Simulation summary

transition-state theory on rev-vdW-DF2//r2SCAN+rVV10 (no better than guessing on published processes) gives the initial uptake of tricarbonyl(trimethylenemethane)ruthenium after the inhibitor butylphosphonic acid (100 Pa; a full layer wherever it stays) on bare Ru(0001) surface relative to amorphous TiO2 with 4.1 OH nm⁻² (precursor partial pressure 10 Pa) (remark: this method missed its lab check on sticking probabilities; first steps on ideal surfaces, not a film's selectivity; one patch of a glass that a learned potential made; this approach missed its lab check on selectivity; uptake on Ru(0001) is rough; uptake on TiO2 may be too high) a log10 uptake rate on Ru(0001) minus log10 uptake rate on TiO2 at 150 °C of -52.4 and a log10 uptake rate on Ru(0001) minus log10 uptake rate on TiO2 at 250 °C of -42.5.